Simulation summary

r2SCAN meta-GGA gives a random alloy of SrO1.5N0.5 in I4/mmm a formation energy of -1.61 eV/atom.
r²SCAN+rVV10 gives a (10-1)-oriented surface of SnSr2GeTe4 in P2/m, No. 10 (outermost layer Te, subsurface SrSn, from the bulk band edges) an ionization potential of 4.08 eV.
RPA+ on r²SCAN's orbitals predicts that Au migration by the interstitial mechanism in GaP (zinc-blende, charge +1) has a migration barrier (in all three dimensions) of 0.45 eV.
r2SCAN meta-GGA gives the (100) surface of Ni2Pt3Zn in P4/mmm (ending in 3 Pt over Ni2Zn) a work function of 4.73 eV.
HSE06 hybrid DFT predicts that the Al vacancy (V(Al)) in SnAlCuSe4 in I-4, No. 82 (remark: further charges may be stable) has a transition level above valence band (-2/-3) of 1.34 eV and a transition level below conduction band (-2/-3) of 0.25 eV.
r2SCAN meta-GGA predicts that a (10-14)-oriented surface of ZrSrN2 in R-3m, No. 166 (outermost layer N, subsurface SrZr) has a surface energy of 0.78 J/m2.
r²SCAN+rVV10 with HSE06 band edges gives Si on N's site in C17H16N2 in P-1 (site 2i at 0.17 0.87 0.19) a zero phonon line (hole capture at charge -1) of 2.35 eV, a relaxation energy (hole capture at charge -1) of 0.22 eV, a mean phonon energy (hole capture at charge -1) of 88 meV, a classical barrier to nonradiative capture (hole capture at charge -1) of 5.25 eV, an emission peak if radiative (hole capture at charge -1) of 2.13 eV and an emission width at 300 K (hole capture at charge -1) of 0.34 eV.
r²SCAN with HSE06 band edges gives N incorporated on the S sublattice (N(S)) in Mg2SrS3 in P-3m1, No. 164 (Wyckoff position 2d (1/3, 2/3, 0.8), most favorable growth conditions for the defect) a formation energy with Fermi level in mid gap of 1.77 eV.
r2SCAN meta-GGA predicts that dicalcium hexaborate in P21/c, No. 14 has a nearest neighbours (B–O) of 1.36 Å and a nearest neighbours (Ca–O) of 2.34 Å.
HSE06 hybrid DFT gives a (11-20)-oriented surface of Cd5TeS4 in R3m, No. 160 (outermost layer Cd5TeS4, subsurface Cd5TeS4, from the bulk band edges) an ionization potential of 5.23 eV.
HSE06 hybrid DFT predicts that a (001)-oriented surface of MnSe2O5 in C2/c, No. 15 (outermost layer Se, subsurface O, from the bulk band edges) has an electron affinity of 2.63 eV.
HSE06 hybrid DFT predicts that the vacancy–F complex (V(Ti)–F(O)) in rutile (titanium dioxide) (remark: sensitive to the host's soft mode; F_O–v_Ti(+2) can rearrange into a lower defect; the host may rearrange around F_O–v_Ti(+2); a lower state of F_O–v_Ti(+2) may be missing; F_O–v_Ti can rearrange into a lower defect; the host may rearrange around v_Ti(0)) has a binding energy (positive if they attract) (Fermi level at the host's own trapped hole's level) of 0.48 eV.